HfZr₂ZnO [#36]
functional: DFT-PBEsol
bulk modulus B: 149 GPa